Simulation summary

Calculations on an H atom (neighbours Ga at 1.63 Å (which has 3 O), Ga at 1.82 Å (4 O); nearest O at 2.50 and 2.70 Å) at an O vacancy holding one H (charge +1; as H on metal; the missing O was bonded to 3 Ga and 1 Zn; nearest metals Ga at 1.8 Å, Ga at 2.0 Å, Ga at 2.4 Å, Zn at 2.6 Å and Ga at 3.6 Å) in amorphous multicomponent oxide with In, Ga and Zn cations in a mole ratio of 1:4:1 with HSE06 on r2SCAN geometries (remark: such values missed their lab check, which had only other elements; a learned potential made the glass) yield a ²H quadrupole coupling C_Q (eQV_zz/h) of 0.088 MHz and a η_Q of 0.20.
Calculations on an H atom (neighbours Ga at 1.56 Å (which has 3 O); nearest O at 2.79 and 2.82 Å) at an O vacancy holding one H (charge +1; as H on metal; the missing O was bonded to 3 Ga; nearest metals Ga at 1.9 Å, Ga at 2.2 Å, Ga at 2.2 Å, Ga at 3.2 Å and Ga at 3.4 Å) in amorphous Ga2O3 with LAK on r2SCAN geometries (remark: such values missed their lab check, which had only other elements; a learned potential made the glass) yield a ²H quadrupole coupling C_Q (eQV_zz/h) of 0.082 MHz and a η_Q of 0.10.